cubic antiperovskite rubidium auride oxide was studied in r2SCAN, under hydrostatic pressure, where its bulk modulus B under hydrostatic conditions equals 18.4 GPa.